Calculated properties

We ran r2SCAN on C at the Σ5 (310)[001] symmetric tilt grain boundary of Rh (fcc) (interstitial solute, 4.38×10¹⁴ atoms/cm²) (remark: the solute changed the boundary's structure) and found that its shortest C–Rh interatomic distance is 1.88 angstrom, its Bader charge q_B of the C impurity is -0.55 e and its extra boundary-normal displacement of the grains compared with the clean boundary (positive = expansion) is 0.20 angstrom.